Calculated properties

1. Ni₆OF₁₁ [Pm]: r2SCAN+U net magnetic moment 0.00 μB per atom
2. Ba₂Fe₆O₁₁ [Pnnm]: r2SCAN+U net magnetic moment 0.00 μB per atom